{"compound": "In2GaPSb2", "space_group": "P3m1", "system": "(11-20) surface, 8.7 Å film", "method": "WC", "calculated smallest direct gap [eV]": 0.978}
{"compound": "CdSb2O6", "space_group": "P-31m", "system": "As substituting for Sb, 1 in 6", "method": "r²SCAN", "lattice constant a [Å]": 5.196, "lattice constant c [Å]": 4.849, "mean distance from the doped site to its 6 nearest neighbours [Å]": 1.854, "change in volume per atom [%]": -2.265}
{"compound": "Mn3CuIn4", "space_group": "I4/mmm", "method": "SevenNet-0 (machine-learned potential)", "remark": "not the ground state", "bulk modulus [GPa]": 74}
{"compound": "Cs2AgNbSe4", "space_group": "C2/c", "system": "iodine dopant on a selenium site (I_Se), 1 out of 16", "method": "PBEsol", "substitution energy [eV]": 0.87}
{"compound": "In2Al3GaP4As2", "space_group": "C2", "method": "HSE06", "density [g/cm³]": 3.951, "mean distance to the nearest neighbour [Å]": 2.426, "lattice constant a [Å]": 5.671, "lattice constant b [Å]": 17.09, "lattice constant c [Å]": 5.671, "β of the conventional cell [°]": 90.28}
{"compound": "Co2Al5", "space_group": "P63/mmc", "system": "lead dopant on a cobalt site (Pb_Co) (12-fold site), 1 out of 8", "method": "OFR2", "density of states within about 0.4 eV of the Fermi level [states/eV per atom]": 0.382}
{"compound": "Ca3RhIn3Ge2", "space_group": "P-62m", "system": "(10-10) surface, 6.3 Å film", "method": "WC", "density of states within about 0.2 eV of the Fermi level [states/eV per atom]": 0.848}
{"compound": "Mn5Ge", "space_group": "Cmmm", "method": "PBEsol", "remark": "doubtful", "longitudinal speed of sound in a polycrystal [km/s]": 6.199, "transverse speed of sound in a polycrystal [km/s]": 3.249, "elastic Debye temperature [K]": 484.7}
{"compound": "Ir5RhAl6", "space_group": "Cmmm", "system": "neutral nitrogen in an interstitial position (N_i), 36-atom supercell, elemental reference states", "method": "HSE06", "remark": "doubtful: it includes the strain energy of another functional's geometry", "formation energy [eV]": 3.73}
{"compound": "rutile TiO2", "space_group": "P42/mnm", "system": "Pt substituting for Ti, 1 in 8", "method": "r²SCAN50", "calculated widest gap near the Fermi level [eV]": 6.211, "calculated gap between filled and empty levels [eV]": 6.211, "lab value": "undoped TiO2 (rutile, P42/mnm): band gap 3.0 eV"}
{"compound": "AgZn3InS5", "space_group": "P1", "system": "Sb substituting for S (site 2 of 10), 1 in 20", "method": "PBEsol", "net spin moment of the cell [μB]": 1, "largest spin moment on one atom [μB]": 0.226}
{"compound": "Ni2Cu3Al3(10-10) surface", "space_group": "P-62m", "system": "16.8 Å thick film", "method": "LDA", "remark": "doubtful: the k-mesh, or the interpolation on it, may be too coarse", "density of states within about 0.2 eV of the Fermi level [states/eV per atom]": 0.418}
{"compound": "YPdZn", "space_group": "P31m", "system": "In substituting for Zn, 1 in 9", "method": "r²SCAN", "substitution energy [eV]": -0.35}
{"compound": "ScAu8Ag2", "system": "film with its surfaces parallel to the (100) planes, film thickness ~14 Å, plane indexed on the ordered lattice, Cu replacing the outermost Ag atoms", "method": "PBEsol", "mean distance to the nearest neighbour [Å]": 2.732, "height between the outermost atoms [Å]": 12.51, "distance from a replaced site to the nearest atom of the rest of the film [Å]": 2.519}
{"compound": "IrPd3In4", "space_group": "P4/mmm", "system": "neutral Pd-on-In antisite (next to 6 In, 4 Ir and 4 Pd), 32-atom cell, from the pure elements", "method": "r²SCAN", "formation energy [eV]": 0.57}
{"compound": "ZrCuGa", "space_group": "P-6m2", "method": "HSE06", "remark": "doubtful: it includes the strain energy of another functional's geometry", "formation energy [eV/atom]": -0.50}
{"compound": "Ti2NbSn", "space_group": "P4/mmm", "system": "tantalum dopant on a titanium site (Ta_Ti), 1 out of 16", "method": "PET-OMat-S (machine-learned potential)", "substitution energy [eV]": 0.46}
{"compound": "Sr3MoO6", "space_group": "R-3", "system": "potassium dopant on a strontium site (K_Sr), 1 out of 12", "method": "HSE06", "substitution energy [eV]": 4.49}
{"compound": "VPt(110) surface", "space_group": "P4/mmm", "system": "5.7 Å thick film", "method": "BEEF-vdW", "surface energy [J/m2]": 2.51}
{"compound": "Cu2Ge3O8", "space_group": "C2/m", "method": "r²SCAN", "remark": "not the ground state", "formation energy [eV/atom]": -1.41}
{"compound": "1T-vanadium(IV) sulfide", "space_group": "P-3m1", "method": "HSE03", "largest spin moment on one atom [μB]": 1.203}
{"compound": "CsPSSe2(110) surface", "space_group": "Immm", "system": "11.4 Å thick film", "method": "SevenNet-0 (machine-learned potential)", "surface energy [J/m2]": 0.03}
{"compound": "Mg3Pd3Ga2", "space_group": "Cmcm", "system": "(001) surface, 13.1 Å film", "method": "HSE12s", "calculated band gap [eV]": 0.00}
{"compound": "Cr2B (dichromium boride)", "space_group": "Fddd", "system": "(010) surface plane, 5.5 Å thick film", "method": "r²SCAN+rVV10", "remark": "doubtful: it includes the strain energy of another functional's geometry", "surface energy [J/m2]": 4.09}